PET-OMAD-S (machine-learned potential) gives CdMgS2 [#26] a volume of 23.6 Å³/atom.